Task: estimate the r²SCAN result for NaY<sub>3</sub>SiS<sub>7</sub> (space group P6<sub>3</sub>).
Answer: mean Bader basin volume V<sub>Bader</sub> of Na 7.3 Å^3, mean Bader basin volume V<sub>Bader</sub> of Y 14.8 Å^3, mean Bader basin volume V<sub>Bader</sub> of Si 5.4 Å^3 and mean Bader basin volume V<sub>Bader</sub> of S 27.0 Å^3

Task: estimate the r²SCAN result for Cu2CdSiSe4 (space group Pmn21).
Answer: mean Bader basin volume V<sub>Bader</sub> of Cu 15.4 Å^3, mean Bader basin volume V<sub>Bader</sub> of Cd 21.2 Å^3, mean Bader basin volume V<sub>Bader</sub> of Si 9.3 Å^3 and mean Bader basin volume V<sub>Bader</sub> of Se 29.5 Å^3

Task: estimate the r²SCAN result for Cu3TaTeSe2S (space group Cm).
Answer: mean Bader basin volume V<sub>Bader</sub> of Cu 15.1 Å^3, mean Bader basin volume V<sub>Bader</sub> of Ta 14.5 Å^3, mean Bader basin volume V<sub>Bader</sub> of Te 36.7 Å^3, mean Bader basin volume V<sub>Bader</sub> of Se 30.6 Å^3 and mean Bader basin volume V<sub>Bader</sub> of S 27.1 Å^3

Task: estimate the r²SCAN result for AgAu<sub>5</sub>Al<sub>4</sub> (space group Immm).
Answer: mean Bader basin volume V<sub>Bader</sub> of Ag 16.3 Å^3, mean Bader basin volume V<sub>Bader</sub> of Au 25.0 Å^3 and mean Bader basin volume V<sub>Bader</sub> of Al 8.6 Å^3

Q: What does r²SCAN give for Y<sub>3</sub>ScZn<sub>2</sub> (space group P4/mmm)?
A: The mean Bader basin volume V<sub>Bader</sub> of Y is 20.6 Å^3, the mean Bader basin volume V<sub>Bader</sub> of Sc is 28.4 Å^3 and the mean Bader basin volume V<sub>Bader</sub> of Zn is 28.7 Å^3.

Q: What does r²SCAN give for ZrMn<sub>5</sub>Ga<sub>7</sub> (space group Imm2)?
A: The mean Bader basin volume V<sub>Bader</sub> of Zr is 15.6 Å^3, the mean Bader basin volume V<sub>Bader</sub> of Mn is 12.8 Å^3 and the mean Bader basin volume V<sub>Bader</sub> of Ga is 16.5 Å^3.

Task: estimate the r²SCAN result for LaRhIr2Al4 (space group R-3m).
Answer: mean Bader basin volume V<sub>Bader</sub> of La 24.4 Å^3, mean Bader basin volume V<sub>Bader</sub> of Rh 19.7 Å^3, mean Bader basin volume V<sub>Bader</sub> of Ir 31.4 Å^3 and mean Bader basin volume V<sub>Bader</sub> of Al 8.0 Å^3

Q: What does r²SCAN give for Li<sub>2</sub>UV<sub>2</sub>S<sub>6</sub> (space group C2/m)?
A: The mean Bader basin volume V<sub>Bader</sub> of Li is 3.7 Å^3, the mean Bader basin volume V<sub>Bader</sub> of U is 18.1 Å^3, the mean Bader basin volume V<sub>Bader</sub> of V is 10.1 Å^3 and the mean Bader basin volume V<sub>Bader</sub> of S is 27.1 Å^3.

Q: What does r²SCAN give for Na4Yb2SiP4 (space group Cc)?
A: The mean Bader basin volume V<sub>Bader</sub> of Na is 10.5 Å^3, the mean Bader basin volume V<sub>Bader</sub> of Yb is 17.6 Å^3, the mean Bader basin volume V<sub>Bader</sub> of Si is 9.4 Å^3 and the mean Bader basin volume V<sub>Bader</sub> of P is 39.4 Å^3.

Task: estimate the r²SCAN result for CaPt<sub>3</sub>Ge<sub>2</sub> (space group C2/m).
Answer: mean Bader basin volume V<sub>Bader</sub> of Ca 13.0 Å^3, mean Bader basin volume V<sub>Bader</sub> of Pt 21.3 Å^3 and mean Bader basin volume V<sub>Bader</sub> of Ge 14.9 Å^3

Q: What does r²SCAN give for La<sub>2</sub>RhZn<sub>6</sub> (space group P-3m1)?
A: The mean Bader basin volume V<sub>Bader</sub> of La is 22.4 Å^3, the mean Bader basin volume V<sub>Bader</sub> of Rh is 22.9 Å^3 and the mean Bader basin volume V<sub>Bader</sub> of Zn is 17.5 Å^3.

Task: estimate the r²SCAN result for Ru2NbAl (space group Fm-3m).
Answer: mean Bader basin volume V<sub>Bader</sub> of Ru 19.9 Å^3, mean Bader basin volume V<sub>Bader</sub> of Nb 12.2 Å^3 and mean Bader basin volume V<sub>Bader</sub> of Al 6.2 Å^3

Q: What does r²SCAN give for dhcp lanthanum metal?
A: The mean Bader basin volume V<sub>Bader</sub> of La is 37.3 Å^3.

Task: estimate the r2SCAN+rVV10 result for GdInTe2 (space group R-3m).
Answer: mean Bader basin volume V<sub>Bader</sub> of Gd 19.1 Å^3, mean Bader basin volume V<sub>Bader</sub> of In 29.6 Å^3 and mean Bader basin volume V<sub>Bader</sub> of Te 43.1 Å^3

Q: What does r²SCAN give for MoNi<sub>2</sub>Si<sub>3</sub> (space group Pmc2<sub>1</sub>)?
A: The mean Bader basin volume V<sub>Bader</sub> of Mo is 14.6 Å^3, the mean Bader basin volume V<sub>Bader</sub> of Ni is 12.3 Å^3 and the mean Bader basin volume V<sub>Bader</sub> of Si is 12.5 Å^3.

Q: What does r²SCAN give for Mg<sub>10</sub>Ir<sub>19</sub>B<sub>16</sub> (space group I-43m)?
A: The mean Bader basin volume V<sub>Bader</sub> of Mg is 6.0 Å^3, the mean Bader basin volume V<sub>Bader</sub> of Ir is 21.2 Å^3 and the mean Bader basin volume V<sub>Bader</sub> of B is 7.9 Å^3.

Task: estimate the r2SCAN+U result for Ca<sub>2</sub>ScWO<sub>6</sub> (space group P2<sub>1</sub>/c).
Answer: mean Bader basin volume V<sub>Bader</sub> of Ca 11.6 Å^3, mean Bader basin volume V<sub>Bader</sub> of Sc 8.2 Å^3, mean Bader basin volume V<sub>Bader</sub> of W 9.5 Å^3 and mean Bader basin volume V<sub>Bader</sub> of O 13.4 Å^3

Q: What does r²SCAN give for Ac<sub>2</sub>SiO<sub>4</sub>(CO<sub>3</sub>) (space group P-1)?
A: The mean Bader basin volume V<sub>Bader</sub> of Ac is 21.0 Å^3, the mean Bader basin volume V<sub>Bader</sub> of Si is 2.9 Å^3, the mean Bader basin volume V<sub>Bader</sub> of C is 3.0 Å^3 and the mean Bader basin volume V<sub>Bader</sub> of O is 15.0 Å^3.

Q: What does r2SCAN+rVV10 give for CsAu<sub>2</sub>PSe<sub>4</sub> (space group I222)?
A: The mean Bader basin volume V<sub>Bader</sub> of Cs is 37.3 Å^3, the mean Bader basin volume V<sub>Bader</sub> of Au is 29.3 Å^3, the mean Bader basin volume V<sub>Bader</sub> of P is 15.1 Å^3 and the mean Bader basin volume V<sub>Bader</sub> of Se is 31.3 Å^3.

Q: What does r²SCAN give for La<sub>2</sub>As<sub>4</sub>O<sub>9</sub> (space group P-1)?
A: The mean Bader basin volume V<sub>Bader</sub> of La is 18.1 Å^3, the mean Bader basin volume V<sub>Bader</sub> of As is 19.5 Å^3 and the mean Bader basin volume V<sub>Bader</sub> of O is 14.8 Å^3.

Q: What does r²SCAN give for Sr<sub>2</sub>Ni<sub>5</sub>Cu<sub>5</sub> (space group Pmmm)?
A: The mean Bader basin volume V<sub>Bader</sub> of Sr is 16.6 Å^3, the mean Bader basin volume V<sub>Bader</sub> of Ni is 14.8 Å^3 and the mean Bader basin volume V<sub>Bader</sub> of Cu is 13.8 Å^3.

Task: estimate the r2SCAN+rVV10 result for diyttrium trisulfide (space group Ia-3).
Answer: mean Bader basin volume V<sub>Bader</sub> of Y 14.8 Å^3 and mean Bader basin volume V<sub>Bader</sub> of S 32.4 Å^3

Q: What does r²SCAN give for Ba<sub>2</sub>NdRuO<sub>6</sub> (space group Fm-3m)?
A: The mean Bader basin volume V<sub>Bader</sub> of Ba is 23.6 Å^3, the mean Bader basin volume V<sub>Bader</sub> of Nd is 15.4 Å^3, the mean Bader basin volume V<sub>Bader</sub> of Ru is 9.6 Å^3 and the mean Bader basin volume V<sub>Bader</sub> of O is 13.7 Å^3.

Q: What does r2SCAN+rVV10 give for C<sub>12</sub>H<sub>16</sub>OSi (space group P2<sub>1</sub>)?
A: The mean Bader basin volume V<sub>Bader</sub> of H is 6.8 Å^3, the mean Bader basin volume V<sub>Bader</sub> of Si is 4.5 Å^3, the mean Bader basin volume V<sub>Bader</sub> of C is 11.3 Å^3 and the mean Bader basin volume V<sub>Bader</sub> of O is 18.8 Å^3.